Calculated properties

## BiCaO2F (P21/m), (100) surface plane, F termination above CaBi
r2SCAN meta-GGA results
tensile surface stress averaged over directions: 0.5 N/m

## wurtzite MgSe (P63mc), lithium in an interstitial position
HSE06 hybrid DFT results
transition level above valence band (+1/0): 3.62 eV
transition level below conduction band (+1/0): 0.07 eV